First-principles data

crystal	functional	remark	lowest hopping diffusion barrier [eV]
single Pd adatom on a pseudomorphic monolayer Pd film on Cu(100)	r2SCAN+rVV10	not checked against measurements; a lower route may have been missed; it may sink or react before it hops; the adatom is partly embedded, or the surface buckles under it; the added element's arrangement is assumed	0.549